| Formula | Symmetry | Theory | Result | experimental value |
|---|---|---|---|---|
| 27H-SiC | P3m1 | r2SCAN | conduction-band density-of-states effective mass 0.95 m₀; conduction band effective density of states Nc at room temperature 2.3e+19 cm^-3; energy separation between the two lowest conduction bands 0.04 eV; hole effective mass 1.7 m₀; m*_DOS,h 2.0 m₀; effective DOS Nv (T = 300 K) 7.2e+19 cm^-3 | SiC (alpha, wurtzite, P63mc): hole mass = 1 m_e (300 K) |
| In4PtLa | Cmcm | r2SCAN | unscreened plasma energy of the conduction electrons 4.30 eV; lowest bare plasma energy over all polarisations 3.43 eV; lowest bulk plasmon energy 12.15 eV; localized surface plasmon resonance quality factor −ε1/ε2 at 633 nm 0.31; solar absorptivity of the opaque material 36 %; daylight transmission at 10 nm thickness 21 % | - |
| Hf4NiSi | I422 | r2SCAN | volume-specific absorption cross-section σ_abs/V of a small sphere in H₂O (400–700 nm) 18 μm²/μm³; volume-specific absorption cross-section σ_abs/V of a small sphere in H₂O (700–1350 nm) 4.4 μm²/μm³ | - |
| VTiO3 | R-3 | r²SCAN+U | m* of holes parallel to the (001) plane 5.0 m₀; hole effective mass along [001] 2.7 m₀ | - |
| CoAsP | P21 | r2SCAN | stiffness coefficient c46 -31.9 GPa | - |
| Ni8Sb | I4/mmm | r2SCAN | computed band gap with SOC 0.00 eV | - |
| YPbCsCl6 | P312 | r²SCAN shifted to the HSE06 gap+SOC | direct optical absorption onset E_onset at 1 μm⁻¹ 4.64 eV; computed absorption edge offset above Eg 0.06 eV; direct optical absorption onset E_onset at 10 μm⁻¹ 4.71 eV; α_dir(589 nm) 0.00 per μm; η_max of an ideal 0.5 μm thick solar cell (direct transitions only) 0.0 % | - |
| La3CoC4 | C2/m | r2SCAN | unscreened plasma energy of the conduction electrons 2.07 eV; lowest bare plasma energy over all polarisations 1.54 eV; lowest bulk plasmon energy 12.30 eV; localized surface plasmon resonance quality factor −ε1/ε2 at 633 nm 0.09; solar absorptivity of the opaque material 49 %; daylight transmission at 10 nm thickness 36 % | - |